compound; system; theory; remark; initial-state chemical shift of the O 1s binding energy from its mean in the defect-free film [eV]; initial-state chemical shift of the O 1s XPS binding energy from the same atom's defect-free value [eV]
amorphous InGaZnO4 of low density (5.53 g/cm³); "O atom (bonded to 2 In and 2 Zn; 2.58 Å from the defect) at an O vacancy holding two H (charge 0; as two H on metals; the missing O was bonded to 2 In, 1 Ga and 1 Zn; nearest metals Ga at 1.7 Å, Zn at 2.1 Å, In at 2.5 Å, In at 2.8 Å and Ga at 2.9 Å)"; r2SCAN; "not checked against measurements; a learned potential made the glass; with the core hole its sign may differ"; 0.25; 0.24